DFT results

We ran optB88-vdW//r2SCAN+rVV10 on butanethiol adsorbed on amorphous SiO2 with 4.1 F per nm² (1.45 nm² cell) (remark: not checked against measurements; one patch of a glass that a learned potential made; the slab has a lower form) and found that its molecular adsorption energy (negative if bound) is -0.86 eV.